Calculated properties

Within optB88-vdW//rev-vdW-DF2, the reaction Zn(C2H5)2(g) + MoO2Br2(g) → Mo(s) + ZnBr2(g) + C2H6(g) + 2 CO(g) + 2 H2(g) (remark: this method missed its lab check, putting depositions too far uphill) is found to have a ΔE_elec of reaction of 2.04 eV, a free energy of reaction, ΔG_r, at 200 °C and a partial pressure of 1 bar for each gas of -0.84 eV, a free energy of reaction, ΔG_r, at 300 °C and a partial pressure of 1 bar for each gas of -1.34 eV and a free energy of reaction, ΔG_r, at 400 °C and a partial pressure of 1 bar for each gas of -1.85 eV.
Ba5Al5Pb (space group P-6m2) (r2SCAN structure) was studied in LAK + Boltzmann transport with a constant mean free path (remark: the same calculation in r2SCAN missed its lab check), where its Hall carrier density at 295 K from the absolute value of the average Hall coefficient equals 0.731 ×10²² cm⁻³ and its Hall-effect mobility at 295 K per nm of carrier mean free path equals 1.77 cm² V⁻¹ s⁻¹.
Within B2GP-PLYP-D3(BJ)//ωB97X-D3(BJ), vapor-phase SiF₂(NH₂)₂ splitting into neutral SiF₂(NH₂) and NH₂ fragments (remark: not checked against measurements) is found to have a ΔE_diss(0 K) of 4.98 eV.
An O atom (bonded to 2 In and 1 Ga; 3.77 Å from the defect) at interstitial H (charge -1; as H on metal; nearest metals Ga at 1.7 Å, In at 2.0 Å, In at 2.4 Å, In at 3.2 Å and Ga at 3.4 Å) in InGaZnO₄ (amorphous, low density, 4.75 g/cm³) was studied in r2SCAN (remark: such values missed their lab check; a learned potential made the glass; usually not the lowest form at this charge), where its C_Q (e²qQ/h) of ¹⁷O equals 5.72 MHz and its asymmetry parameter η of the electric field gradient tensor equals 0.36.
gaseous InCl2(OH) (name: dichloro(hydroxo)indium) was studied in ωB97M-V//ωB97X-D3(BJ), where its Cl(3p) character of the hole left by vertical ionisation equals 57 %, its O(2p) character of the hole left by vertical ionisation equals 40 % and its RMS radius of the orbital vacated by vertical ionization equals 2.3 angstrom.
titanium phosphide (Ti₂P) (space group P-62m) (r2SCAN structure) was studied in r2SCAN, where its ballistic conductance per unit area across the (0001) plane equals 0.339 ×10¹⁵ S/m², its ballistic conductance per unit area across the (10-10) plane equals 0.372 ×10¹⁵ S/m², its ballistic conductance per unit area across the (11-20) plane equals 0.370 ×10¹⁵ S/m² and its ballistic conductance per unit area across the (10-11) plane equals 0.354 ×10¹⁵ S/m².
Within HISS, a •Si≡C3 center with F added close to the interface of Al₂O₃ with (0001)-oriented 4H-SiC (0.9 Å into the 4H-SiC from interface 1, the Si face, (0001), of 4H-SiC against Al2O3) (remark: one site in one model; the site was built around H, so may be tight; a lower structure may be missing; not checked against measurements) is found to have a passivation reaction energy E_r w.r.t. F₂ molecules, with the Fermi energy at the centre of the 4H-SiC band gap (negative values exothermic) of -5.54 eV and a passivation reaction energy (negative if exothermic) from HF, releasing 1/2 H2 (Fermi level at mid-gap of 4H-SiC) of -2.50 eV.
Within r2SCAN, mercury replacing zinc at the intrinsic stacking fault on the (111) plane in zinc monoselenide (ZnSe) (space group F-43m) (charge 0) is found to have a QTAIM charge of Hg in the site adjacent to the fault plane of 0.43 e, a nearest-neighbour distance of Hg at the site closest to the fault plane of 2.626 angstrom, a Bader charge of Hg far from the fault of 0.42 e, a Hg nearest-neighbour distance far from the fault plane of 2.631 angstrom and a defect relaxation volume away from the fault, in the bulk-like region of 11.9 Å^3.
ScRe2 (space group P63/mmc) (r2SCAN structure) was studied in HSE06 + Boltzmann transport with a constant relaxation time (remark: the same calculation in r2SCAN missed its lab check on Hall coefficients for a constant mean free path; the mean Hall coefficient's sign depends on the scattering that is assumed), where its ordinary Hall effect (OHE) coefficient in a weak a-axis magnetic field at 295 K (negative for electrons) equals -1.04 ×10⁻¹⁰ m³/C, its ordinary weak-field Hall coefficient at 295 K with the field along the c axis (negative for electron-like carriers) equals 5.55 ×10⁻¹⁰ m³/C and its directionally averaged low-field Hall coefficient R_0 at T = 295 K equals 1.16 ×10⁻¹⁰ m³/C.
Within HSE06, a nitrogen interstitial (Nᵢ) in m-hafnium dioxide (charge +2, spin 1/2, about C1 symmetry, nucleus: Hf with 7 O at 2.02 to 2.24 Å and 1 N at 2.59 Å, 2.59 Å from the atom with the most spin) (remark: the isotropic part lacks core polarization) is found to have a ¹⁷⁷Hf Fermi contact hyperfine interaction of 11.3 MHz and an axial part (A∥ − A_iso)/2 of the ¹⁷⁷Hf hyperfine tensor of 0.84 MHz.
gaseous MoOCl(OH)⁻ (anion of: chloro(hydroxo)oxomolybdenum) was studied in ωB97M-V//ωB97X-D3(BJ), where its multiplicity of the most stable spin state equals 2.
Within r2SCAN+rVV10//rev-vdW-DF2, adsorbed CH on Ru(0001) (remark: the same calculation in rev-vdW-DF2 missed its lab check) is found to have a formation energy with CH₄(g) and H₂(g) as reference states of 0.44 eV.
Within PBE0-D3(BJ)//ωB97X-D3(BJ), the gas-phase ion-pair formation e⁻ + AlMe2(OMe) → AlMe(OMe)⁺ + CH3⁻ + e⁻ (remark: not checked against measurements) is found to have a 0 K thermochemical limit for the reaction of 9.92 eV.
Within transition-state theory on r2SCAN+rVV10, one CO2 molecule in porous organosilicate glass (SiCOH) with two methyl groups to three Si (modelled as Si27C18O45H54) (at one cell's bottleneck, centred 2.25 Å from the nearest atom of the undisturbed glass, closest contact O to H 2.63 Å) (remark: not checked against measurements; the glass is a bond-switching model; the gas only turns or shifts at the saddle; the top is approximate, as no saddle converged; uncertain by an order of magnitude or more; a real film may be far more permeable) is found to have a log₁₀ gas permeability in mol·m/(m²·s·Pa), that cell, dilute limit, 200 °C of -12.5 and a log₁₀ gas permeability in mol·m/(m²·s·Pa), that cell, dilute limit, 400 °C of -12.9.
Within r2SCAN on PBEsol geometries, disorder due to antisite defects in intermetallic OsAl (space group Pm-3m) (long-range order parameter 0.00, where 1 is ordered and 0 random) (remark: run without spin, though such a defect may be magnetic; the lattice partly rebuilt itself on relaxing; a cell changed shape, which a film might not allow) is found to have a rough proportion of the projected density of states (PDOS) at the Fermi energy due to aluminum of 3 % and a rough proportion of the projected density of states (PDOS) at the Fermi energy due to osmium of 97 %.
the gas-phase reaction HfF4(OH2) → HfF4 + H2O was studied in PBE0-D3(BJ), where its Hf-O internuclear distance to the outgoing ligand in the undissociated reactant equals 2.363 angstrom, its sum of Wiberg-Mayer bond orders to the leaving ligand equals 0.27, its relaxed force constant of the bond that breaks equals 67 N/m, its QTAIM charge of the leaving ligand in the reactant equals 0.06 e and its electronic dissociation energy to frozen fragments equals 94 kJ mol⁻¹.
Within B2GP-PLYP-D3(BJ)//ωB97X-D3(BJ), GaH₂(AsH₃)⁻ formation by electron attachment to gas-phase GaH₃(AsH₃) with loss of a neutral hydrogen atom (remark: not checked against measurements) is found to have a 0 K thermochemical limit for the reaction of 2.36 eV.
Si-Si scission by HF(aq) (Si model cluster: SiH₂(OH)-SiH₂OH) (3 further explicit waters, etchant at 1 mol/L, associative path) was studied in ωB97M-V/C-PCM//B3LYP-D4 (remark: this method missed its lab check), where its ΔG‡ at 25 °C (maximum rise in G from the reactants or any prior minimum) equals 64.0 kJ mol⁻¹ and its log10 of the Eyring rate constant per bond (s⁻¹) at 25 °C and 1 M etchant equals 1.6.
Within TASK on r2SCAN geometries, SiGe (F-43m) with 6.25% of the Ge atoms replaced by Tl (1.5×10²¹ cm⁻³) (ordered alloy, periodic array of neutral dopants, at the undoped r2SCAN lattice, no spin-orbit coupling) (remark: not checked against measurements) is found to have a valence band maximum relative to the Fermi level of 0.444 eV and an E_C − E_F of 1.325 eV.
Within HSE06, wurtzite Al₀.₇₅Sc₀.₂₅N:Ti with 18.8% cation-site substitution and 6.25% of cation sites vacant for charge compensation (stress-free, one quasi-random Al24Sc12Ti9N48 cell, single domain) (remark: the same calculation in r2SCAN+rVV10 missed its lab check) is found to have a piezoelectric charge coefficient (d33) of 70.9 pm/V, a piezoelectric charge coefficient (d31) of -22.2 pm/V, a piezoelectric charge coefficient (d15) of -0.8 pm/V and a film piezoelectric modulus d33,f under substrate clamping, along c of 27.11 pm/V.
H2S adsorbed on bare hexagonal La2O3(0001) (coverage 0.83 per nm², intact) was studied in r2SCAN+rVV10 (remark: at best metastable, as a reacted form is lower in r2SCAN+rVV10), where its total Bader charge summed over the adsorbate atoms, net of nuclear charge equals -0.04 e and its ΔE_vac on adsorption equals 0.31 eV.
Within PBE0-D3(BJ)/SMD//B3LYP-D4, H₂PO₄⁻ attack on an In(OH)₂(H₂O)-OIn(OH)₂(H₂O) cluster representing In₂O₃ with In–O bond rupture in aqueous medium (3 further explicit waters, etchant at 1 mol/L, an alternative to the lowest path found, a path on which the metal first binds the new group) (remark: this method missed its lab check; rough, as a constrained structure stands in for a saddle; the metal has fewer neighbors than in many solids, so may react far more easily than its film; the metal may hold too few waters; ωB97M-V's barriers on metals are below measured ones; forms with a further bridge, which can be much lower, were left out) is found to have a ΔG‡ at 25 °C (maximum rise in G from the reactants or any prior minimum) of 43.3 kJ mol⁻¹.
Within HSE06 on r2SCAN geometries, an In atom (bonded to 5 O; 3.50 Å from the defect) at an O vacancy holding one H (charge -1; as H on metal; the missing O was bonded to 3 In and 1 Ga; nearest metals Ga at 2.3 Å, In at 2.3 Å, In at 2.4 Å, In at 2.5 Å and Zn at 3.1 Å) in amorphous In-Ga-Zn oxide (In:Ga:Zn = 1:2:1) (remark: such values missed their lab check, which had only other elements; a learned potential made the glass; it may ionize in a larger cell; metals trap two of the electrons, and in HSE06 such forms are almost never as stable as charge +1; includes a lasting rearrangement of the glass; the sign means little, as η is near 1) is found to have a C_Q (e²qQ/h) of ¹¹⁵In of 175 MHz.
the reaction cyclo[CCCH2CH2CHCHCH2CH]* + O* → cyclo[CCCH2CH2CCHCH2CH]* + OH* on Rh(211) was studied in optB88-vdW//rev-vdW-DF2 (remark: the same calculation in rev-vdW-DF2 missed its lab check), where its E_act vs. separately adsorbed reactants equals 1.68 eV.